Simulation summary

transition-state theory on r2SCAN+rVV10 (no better than guessing on published processes) run on pristine TiN(100) against an amorphous SiO₂ surface carrying 4.1 OH groups per nm², initial uptake of RuO4 after the inhibitor butanethiol (100 Pa; a full layer wherever it stays), precursor at 10 Pa (remark: this method missed its lab check on sticking probabilities; first steps on ideal surfaces, not a film's selectivity; one patch of a glass that a learned potential made; the limits are for a further step that takes 1 s or no time; the slab has a lower form; this approach missed its lab check on selectivity; uptake on TiN(100) is rough) finished: lower limit of lg(r_TiN(100)/r_SiO₂) at 150 °C = -0.2, lower limit of lg(r_TiN(100)/r_SiO₂) at 250 °C = 0.0, lower limit of lg(r_TiN(100)/r_SiO₂) at 350 °C = 0.1, upper limit of the base-10 logarithm of the uptake rate on TiN(100) relative to SiO₂ at 150 °C = 11.8, upper limit of the base-10 logarithm of the uptake rate on TiN(100) relative to SiO₂ at 250 °C = 12.0, upper limit of the base-10 logarithm of the uptake rate on TiN(100) relative to SiO₂ at 350 °C = 12.2